At the r²SCAN level, BaCu2Al5 [Immm] shows a real part of the dielectric constant at a wavelength of 633 nm of 3.8 and an imaginary part of the dielectric function at 633 nm of 36.